Calculated properties

We ran HSE06 on r²SCAN geometries on an O atom (bonded to 2 In, 1 Ga and 1 Zn; 3.71 Å from the defect) at an O vacancy (charge 0; the missing O was bonded to 2 In and 2 Zn; nearest metals In at 1.5 Å, Zn at 2.3 Å, In at 2.3 Å, Zn at 3.3 Å and Ga at 3.4 Å) in low-density a-InGaZnO<sub>4</sub> model with ρ = 5.24 g·cm⁻³ (remark: such values missed their lab check; a learned potential made the glass; the sign means little, as η is near 1) and found that its quadrupole coupling C_Q of ¹⁷O is -1.67 MHz.